Computed values

amorphous Ga-Zn oxide (Ga:Zn = 1:2), Ga atom (bonded to 4 O; 3.89 Å from the defect) at an O vacancy (charge +2; the missing O was bonded to 1 Ga and 3 Zn; nearest metals Zn at 2.3 Å, Zn at 2.8 Å, Zn at 3.3 Å, Zn at 3.3 Å and Zn at 3.6 Å)
functional: r²SCAN
remark: such values missed their lab check; a learned potential made the glass; includes a lasting rearrangement of the glass
⁷¹Ga quadrupole coupling constant (C_Q): 17.9 MHz
asymmetry parameter η of the electric field gradient tensor: 0.67

amorphous In-Ga-Zn oxide (In:Ga:Zn = 2:3:1), Ga atom (bonded to 4 O; 3.46 Å from the defect) at interstitial H (charge -1; as H on metal; nearest metals In at 1.9 Å, In at 2.0 Å, Ga at 3.0 Å, Ga at 3.2 Å and In at 3.4 Å)
functional: LAK on r2SCAN geometries
remark: such values missed their lab check; a learned potential made the glass; the structure isn't a minimum in HSE06; usually not the lowest form at this charge
⁷¹Ga quadrupole coupling constant (C_Q): 16.4 MHz

amorphous oxide of Ga and Zn in the atomic ratio 5:1, Ga atom (bonded to 6 O; 3.66 Å from the defect) at an O vacancy holding one H (charge -1; as H on metal; the missing O was bonded to 3 Ga; nearest metals Ga at 1.5 Å, Ga at 1.5 Å, Ga at 1.8 Å, Ga at 3.3 Å and Ga at 3.5 Å)
functional: HSE06 on r2SCAN geometries
remark: such values missed their lab check; a learned potential made the glass; metals trap two of the electrons
⁷¹Ga quadrupole coupling constant (C_Q): 26.7 MHz

amorphous oxide of In and Ga in the atomic ratio 1:2, Ga atom (with a share of the trapped electrons; neighbours O at 1.84, 1.84 and 1.99 Å; nearest metal In at 2.54 Å; 4.52 Å from the defect) at interstitial H (charge -1; as a hydroxyl; nearest metals Ga at 2.5 Å, In at 2.7 Å, Ga at 3.1 Å, In at 3.2 Å and Ga at 3.2 Å)
functional: r²SCAN
remark: such values missed their lab check; a learned potential made the glass; the structure isn't a minimum in HSE06; metals trap two of the electrons, and in HSE06 such forms are almost never as stable as charge +1; includes a lasting rearrangement of the glass
⁷¹Ga quadrupole coupling constant (C_Q): 29.9 MHz
asymmetry parameter η of the electric field gradient tensor: 0.79

amorphous Ga-Zn oxide (Ga:Zn = 1:5), Ga atom (bonded to 4 O; 2.49 Å from the defect) at an O vacancy holding two H (charge +2; as one H on metal and a hydroxyl; the missing O was bonded to 4 Zn; nearest metals Zn at 1.9 Å, Zn at 2.0 Å, Zn at 2.4 Å, Zn at 2.7 Å and Zn at 3.5 Å)
functional: HSE06 on r2SCAN geometries
remark: such values missed their lab check; a learned potential made the glass; the sign means little, as η is near 1
⁷¹Ga quadrupole coupling constant (C_Q): 15.1 MHz

amorphous mixed oxide of indium, gallium and zinc in the atomic proportions 2:1:1, Ga atom (bonded to 4 O; 3.63 Å from the defect) at an O vacancy with one H 2.6 Å away (charge -1; as H on metal; the missing O was bonded to 1 In, 1 Ga and 2 Zn; the metals nearest to the vacant site are Ga at 1.6 Å, In at 1.7 Å, Zn at 2.2 Å, Zn at 2.3 Å and Zn at 3.6 Å)
functional: HSE06 on r2SCAN geometries
remark: such values missed their lab check; a learned potential made the glass; metals trap two of the electrons, and in HSE06 such forms are almost never as stable as charge +1
⁷¹Ga quadrupole coupling constant (C_Q): 12.7 MHz

amorphous In-Ga-Zn oxide (In:Ga:Zn = 3:2:1), Ga atom (bonded to 4 O; 3.27 Å from the defect) at an O vacancy (charge +2; the missing O was bonded to 4 In; nearest metals In at 2.4 Å, In at 2.4 Å, In at 2.6 Å, In at 2.7 Å and Ga at 3.3 Å)
functional: r²SCAN
remark: such values missed their lab check; a learned potential made the glass; includes a lasting rearrangement of the glass
⁷¹Ga quadrupole coupling constant (C_Q): 31.8 MHz
asymmetry parameter η of the electric field gradient tensor: 0.80

amorphous mixed oxide of indium, gallium and zinc in the atomic proportions 1:4:1, Ga atom (bonded to 6 O; 3.82 Å from the defect) at an O vacancy holding two H (charge +2; as one H on metal and a hydroxyl; the missing O was bonded to 1 In, 1 Ga and 1 Zn; nearest metals Ga at 2.0 Å, In at 2.2 Å, Zn at 2.2 Å, Ga at 3.2 Å and Ga at 3.8 Å)
functional: r²SCAN
remark: such values missed their lab check; a learned potential made the glass
⁷¹Ga quadrupole coupling constant (C_Q): -18.7 MHz
asymmetry parameter η of the electric field gradient tensor: 0.60

amorphous mixed oxide of indium, gallium and zinc in the atomic proportions 1:2:1, Ga atom (bonded to 4 O; 3.90 Å from the defect) at an O vacancy holding one H (charge +1; as H on metal; the missing O was bonded to 1 In and 2 Ga; nearest metals Ga at 1.8 Å, Ga at 2.2 Å, In at 3.3 Å, In at 3.4 Å and Ga at 3.5 Å)
functional: LAK on r2SCAN geometries
remark: such values missed their lab check; a learned potential made the glass
⁷¹Ga quadrupole coupling constant (C_Q): 15.8 MHz

amorphous In-Ga oxide (In:Ga = 1:5), Ga atom (bonded to 4 O at 1.82 to 1.89 Å), defect-free, quenched sample 3
functional: r2SCAN with semicore states
remark: such values missed their lab check; a learned potential made the glass
⁷¹Ga quadrupole coupling constant (C_Q): -20.0 MHz

a-Ga₂O₃, Ga atom (bonded to 4 O; 3.87 Å from the defect) at interstitial H (charge -1; as H on metal; nearest metals Ga at 1.6 Å, Ga at 1.9 Å, Ga at 2.9 Å, Ga at 3.0 Å and Ga at 3.4 Å)
functional: r²SCAN
remark: such values missed their lab check; a learned potential made the glass; usually not the lowest form at this charge; includes a lasting rearrangement of the glass
⁷¹Ga quadrupole coupling constant (C_Q): -14.4 MHz
asymmetry parameter η of the electric field gradient tensor: 0.59

amorphous In-Ga-Zn oxide (In:Ga:Zn = 1:1:2), Ga atom (bonded to 4 O; 3.60 Å from the defect) at an O vacancy with one H 4.8 Å away (charge -1; as H on metal; the missing O was bonded to 1 In and 2 Zn; the metals nearest to the vacant site are In at 1.4 Å, Zn at 2.0 Å, Zn at 2.5 Å, Zn at 3.1 Å and Zn at 3.3 Å)
functional: HSE06 on r2SCAN geometries
remark: such values missed their lab check; a learned potential made the glass; metals trap two of the electrons, and in HSE06 such forms are almost never as stable as charge +1
⁷¹Ga quadrupole coupling constant (C_Q): 28.3 MHz

amorphous oxide of In and Ga in the atomic ratio 2:1, Ga atom (bonded to 4 O at 1.81 to 1.95 Å), defect-free, melt-quenched sample 3
functional: LAK on r2SCAN geometries
remark: such values missed their lab check; a learned potential made the glass
⁷¹Ga quadrupole coupling constant (C_Q): -10.8 MHz

amorphous mixed oxide of indium, gallium and zinc in the atomic proportions 1:3:6, Ga atom (bonded to 4 O; 3.56 Å from the defect) at interstitial H (charge -1; as H on metal; nearest metals Zn at 1.7 Å, Zn at 1.7 Å, Zn at 3.1 Å, Zn at 3.1 Å and Zn at 3.3 Å)
functional: r²SCAN
remark: such values missed their lab check; a learned potential made the glass; usually not the lowest form at this charge
⁷¹Ga quadrupole coupling constant (C_Q): 18.0 MHz
asymmetry parameter η of the electric field gradient tensor: 0.66

amorphous oxide of Ga and Zn in the atomic ratio 2:1, Ga atom (bonded to 4 O; 2.50 Å from the defect) at an O vacancy (charge +2; the missing O was bonded to 3 Ga; nearest metals Ga at 2.0 Å, Ga at 2.5 Å, Ga at 3.1 Å, Ga at 3.5 Å and Ga at 3.5 Å)
functional: r²SCAN
remark: such values missed their lab check; a learned potential made the glass
⁷¹Ga quadrupole coupling constant (C_Q): 16.9 MHz
asymmetry parameter η of the electric field gradient tensor: 0.76

amorphous mixed oxide of indium, gallium and zinc in the atomic proportions 1:1:4, Ga atom (bonded to 4 O at 1.84 to 1.88 Å) (the higher in coupling of 2 such), defect-free, melt-quenched sample 6
functional: r2SCAN with semicore states
remark: such values missed their lab check; a learned potential made the glass
⁷¹Ga quadrupole coupling constant (C_Q): 16.6 MHz

amorphous In-Ga-Zn oxide (In:Ga:Zn = 4:1:1), Ga atom (bonded to 4 O; to 5 O without the defect; 2.06 Å from the defect) at an O vacancy (charge +2; the missing O was bonded to 2 In and 1 Ga; nearest metals In at 2.0 Å, Ga at 2.1 Å, In at 2.7 Å, Zn at 3.1 Å and Ga at 3.1 Å)
functional: r²SCAN
remark: such values missed their lab check; a learned potential made the glass
⁷¹Ga quadrupole coupling constant (C_Q): 9.9 MHz
asymmetry parameter η of the electric field gradient tensor: 0.88

amorphous oxide of Ga and Zn in the atomic ratio 1:1, Ga atom (bonded to 4 O; 2.93 Å from the defect) at an O vacancy holding two H (charge +2; as one H on metal and a hydroxyl; the missing O was bonded to 2 Ga and 1 Zn; nearest metals Ga at 1.7 Å, Ga at 1.9 Å, Zn at 2.3 Å, Zn at 2.7 Å and Ga at 3.4 Å)
functional: r²SCAN
remark: such values missed their lab check; a learned potential made the glass
⁷¹Ga quadrupole coupling constant (C_Q): 20.4 MHz
asymmetry parameter η of the electric field gradient tensor: 0.69

amorphous oxide of In and Ga in the atomic ratio 1:1, Ga atom (bonded to 4 O; 3.99 Å from the defect) at interstitial H (charge -1; as H on metal; nearest metals In at 1.8 Å, In at 2.0 Å, Ga at 3.1 Å, Ga at 3.5 Å and Ga at 3.7 Å)
functional: HSE06 on r2SCAN geometries
remark: such values missed their lab check; a learned potential made the glass; usually not the lowest form at this charge; the sign means little, as η is near 1
⁷¹Ga quadrupole coupling constant (C_Q): 10.5 MHz

amorphous mixed oxide of indium, gallium and zinc in the atomic proportions 2:1:2, Ga atom (bonded to 4 O at 1.80 to 1.89 Å) (the 2nd highest in coupling of 3 such), defect-free, melt-quenched sample 6
functional: LAK on r2SCAN geometries
remark: such values missed their lab check; a learned potential made the glass; the sign means little, as η is near 1
⁷¹Ga quadrupole coupling constant (C_Q): 15.5 MHz

a-InGaZnO₄, Ga atom (bonded to 4 O; 3.66 Å from the defect) at an O vacancy with one H 2.4 Å away (charge -1; as H on metal; the missing O was bonded to 3 In and 1 Ga; the metals nearest to the vacant site are Ga at 1.4 Å, In at 1.9 Å, In at 2.1 Å, In at 2.5 Å and Ga at 3.4 Å)
functional: LAK on r2SCAN geometries
remark: such values missed their lab check; a learned potential made the glass; it may ionize in a larger cell; metals trap two of the electrons, and in HSE06 such forms are almost never as stable as charge +1
⁷¹Ga quadrupole coupling constant (C_Q): 22.3 MHz